Calculated properties

When Cl on S's site next to a vacancy of S in 2H-WS2 (space group P63/mmc) (2H polytype, at the measured lattice, charge -1, atom: W with 4 S at 2.37 to 2.39 Å and 1 Cl at 2.43 Å, 2.4 Å from the defect) is calculated with PBEsol ΔSCF on r2SCAN geometries (remark: such values missed their lab check, which had only other elements), the change in tungsten 4f binding energy from its perfect-crystal value is -1.01 eV.
We ran HSE06 ΔSCF on HSE06+D3(BJ) geometries on a W atom (bonded to 6 S at 2.39 to 2.40 Å; 3.1 Å into the monolayer WS2 from the interface) in a stack of monolayer WS2 capped with amorphous HfO2 (remark: atoms' shifts narrowly missed their lab check; one small model of the interface) and found that its core-level W 4f binding-energy shift (relative to the mean line inside the monolayer WS2) is 0.00 eV.
When the Cl_{Se}-O_{Se} associate in 2H-tungsten diselenide (2H polytype, at the measured lattice, charge +1, atom: W with 1 O at 2.06 Å, 1 Cl at 2.49 Å and 4 Se at 2.52 Å, 2.1 Å from the defect) is calculated with HSE06 ΔSCF on r2SCAN geometries (remark: such values missed their lab check, which had only other elements), the change in tungsten 4f binding energy from its perfect-crystal value is 0.97 eV.
We ran PBEsol ΔSCF on r2SCAN geometries on a W atom (bonded to 4 O at 1.95 to 2.09 Å and 3 W at 2.67 to 3.29 Å; bonded to the added O; in the electrode's outer plane that the polarization points away from) at interstitial O (in the electrode's outer plane that the polarization points away from) in a stack of orthorhombic Hf0.5Zr0.5O2 film between (001)-oriented tungsten electrodes, with 6.0 extra oxygen atoms per square nanometer (remark: atoms' shifts narrowly missed their lab check; one small model of the interface; the stack has a lower, rebuilt form) and found that its ΔBE (W 4f, same atom, with defect minus without) is 0.73 eV, its initial-state part of the defect-induced W 4f BE shift (same atom, with vs. without the defect) is 0.73 eV and its final-state contribution to the W 4f core-level shift relative to the same atom without the defect is 0.00 eV.
We ran r2SCAN ΔSCF on W on In's site next to interstitial O in InGaZnO4 (space group P2/m) (Ga and Zn ordered in rows, charge +1, on the In site with 6 O at 2.17 to 2.23 Å, atom: W with 7 O at 1.82 to 2.18 Å, part of the defect) (remark: such values missed their lab check, which had only other elements; less sure, as charge may have moved towards the hole) and found that its W 4f BE shift referenced to the tungsten-on-gallium defect with charge +3 is -1.27 eV and its W 4f XPS shift due to final-state effects (referenced to tungsten substituting for gallium in the +3 charge state) is 0.00 eV.
We ran LAK ΔSCF on r2SCAN geometries on a W atom (bonded to 1 O at 2.41 Å, 8 W at 2.57 to 3.22 Å and 1 Al at 2.69 Å; bonded to the added Al; in the electrode's outer plane) at Al on W's site (in the electrode's outer plane) in a stack of monoclinic HfO2(010) film with W(110) top and bottom electrodes and 5.6 × 10¹⁴ cm⁻² of extra oxygen (remark: atoms' shifts narrowly missed their lab check; one small model of the interface) and found that its ΔBE (W 4f, same atom, with defect minus without) is -0.26 eV.
We ran HSE06 ΔSCF on r2SCAN geometries on the W_{In}-V_{In} associate in c-indium(III) oxide (charge 0, on the In site with 6 O at 2.18 Å and the In site with 6 O at 2.13 to 2.23 Å, atom: W with 6 O at 1.81 to 2.15 Å, part of the defect) (remark: such values missed their lab check, which had only other elements) and found that its W 4f BE shift referenced to the tungsten-on-indium defect with charge +3 is -1.14 eV.
When the point defect W_{Ga} in wurtzite gallium(III) nitride (charge +3, atom: W with 4 N at 1.88 Å, part of the defect) is calculated with r2SCAN ΔSCF (remark: such values missed their lab check, which had only other elements; the reference defect: metastable, as the same atoms form a lower defect), the W 4f BE shift referenced to the W_i defect with charge 0 is 5.45 eV, the initial-state W 4f binding-energy shift with respect to the W interstitial with charge 0 is 5.44 eV and the W 4f XPS shift due to final-state effects (referenced to interstitial tungsten in the 0 charge state) is 0.01 eV.
When a W atom (bonded to 6 Se at 2.52 to 2.53 Å; 3.2 Å into the monolayer WSe2 from the interface) in a stack of amorphous Al2O3 on monolayer WSe2 is calculated with r2SCAN ΔSCF on HSE06+D3(BJ) geometries (remark: atoms' shifts narrowly missed their lab check; one small model of the interface), the core-level W 4f binding-energy shift (relative to the mean line inside the monolayer WSe2) is 0.01 eV.
When the N_{O}-W_{Hf} associate in ordered Hf0.5Zr0.5O2 (space group Pc) (polar orthorhombic phase, Hf and Zr in alternate (001) planes, charge +1, on the O site with 2 Hf at 2.04 to 2.13 Å and 1 Zr at 2.17 Å, atom: W with 1 N at 1.76 Å and 6 O at 1.99 to 2.36 Å, part of the defect) is calculated with PBEsol ΔSCF on r2SCAN geometries (remark: such values missed their lab check, which had only other elements), the W 4f BE shift referenced to the tungsten-on-hafnium defect with charge +2 is -1.17 eV.